[GGA-PBEsol] Au9CuAg2 (Cmmm, orthorhombic), at 4 GPa: V/N = 16.1 Å³/atom
[GGA-PBEsol] In2Zr2Se3S3 (Pm, monoclinic): calculated electronic band gap = 0.00 eV
[GGA-PBEsol] BaSrPt2Zn3 (Cm), on the lattice of BaSrPt2Al3: density of states N(E) averaged over approximately EF ± 0.2 eV = 0.507 states/eV per atom
[r²SCAN] VMn2 (Fd-3m, cubic): density of states N(E) averaged over approximately EF ± 0.2 eV = 1.564 states/eV per atom
[TPSS] BaSr2CaS4 (Cmmm, orthorhombic), -2% biaxial strain in the (001) plane: calculated lowest direct band-gap energy E_dir = 2.292 eV
[HSE] HfAsO4F (C2/m, monoclinic): calculated electronic band gap = 6.75 eV
[AM05] Mg4Zn2S3Te3 (P3m1) (remark: doubtful: it includes the strain energy of another functional's geometry): formation energy from the elements = -0.83 eV/atom
[r²SCAN] NdSb2O4Cl (P4/mmm, tetragonal): net magnetization = 0.38 Bohr magnetons per atom